C7H14ClNS2Sn in P-1 | r2SCAN+rVV10 | electron effective mass: 6.50 mₑ